When SnGe₅ [P3m1] is calculated with GGA-PBE, the V/N is 26.0 Å³ per atom. We ran MACE-MPA-0+D3(BJ) (machine-learned potential) on a neutral Y vacancy in YAl3O6 [R3] (40-atom cell, from the pure elements) and found that its formation enthalpy is 11.96 eV. We ran GGA-PBEsol on a neutral vacancy on the beryllium sublattice (site 2 of 2) in Be₃ZnO₄ [I-42m] (40-atom supercell at +0.5% (001) epitaxial strain) and found that its total spin magnetic moment of the cell is 2 μB and its largest local magnetic moment (spin contribution) is 0.216 μB. When the (110) surface of Nb2Cr2CN [P4mm] (4.3 Å film) is calculated with r²SCAN (remark: doubtful), the electron work function is 3.94 eV.